Task: estimate the transition-state theory on optB88-vdW//r2SCAN+rVV10 result for the reaction N-H* + MoO2Cl2 → N-MoO2Cl* + HCl at a full inhibitor layer of butylamine (bound by BuNH2 → C4H11N*; 1.7 per nm²) on non-crystalline Si3N4 with 4.3 surface NH2 and 4.3 surface NH per square nanometer (at a gas pressure of 10 Pa, in a 1.16 nm² simulation cell) (remark: not checked against measurements; an unconfirmed saddle; its edge-sharing tetrahedra may be unusually reactive; one patch of a glass that a learned potential made; the slab has a lower form; with estimated vibrations).
Answer: common logarithm of the forward reaction rate coefficient (per second, from the adsorbed state) at 400 °C 9.0